A surface Zn atom (bonded to 4 O; 1.6 Å below the adsorbate-free surface's top heavy atom) beside the adsorbed product of the step Ta(NMe2)5 → Ta(NMe2)4* + NMe2* on pristine surface of amorphous InGaZnO$_{4}$ (at a coverage of 0.86/nm²) was studied in r2SCAN+rVV10 (remark: one small patch, and a learned potential made the glass; the product may have lower forms), where its shortest Zn-O bond distance equals 1.92 angstrom and its max. Zn-O bond distance equals 2.03 angstrom.